Calculations on the O–vacancy pair (VC–OC) in cubic carbon in Fd3̄m (charge +1, spin 1/2, about Cs symmetry, nucleus: C with 4 C at 1.54 to 1.56 Å, 2.43 Å from the atom with the most spin, mean of 2 alike) with DD-PBE0 on HSE06 geometries (remark: may be spin-contaminated) yield a ¹³C Fermi contact term a of 26.9 MHz, a dipolar ¹³C hyperfine coupling constant T (A∥ = a_iso + 2T) of 4.35 MHz and a Voronoi spin population of the atom of 0.033 electrons.

With HSE06, we obtain for Rh replacing Si (RhSi) in β-carborundum (3C polytype, charge -1, spin 1, about Cs symmetry, nucleus: C with 4 Si at 1.88 to 1.90 Å, 4.76 Å from the atom with the most spin, mean of 4 alike, the lower in isotropic coupling's size of 2 such) (remark: the ground state is unsure) a ¹³C Fermi contact term a of 5.93 MHz, a dipolar ¹³C hyperfine coupling constant T (A∥ = a_iso + 2T) of 0.37 MHz, a Voronoi spin population of the atom of 0.007 electrons, a s-projected spin magnetization within the atom's PAW sphere of 0.002 electrons and a p-orbital spin population in the atom's PAW sphere of 0.003 electrons.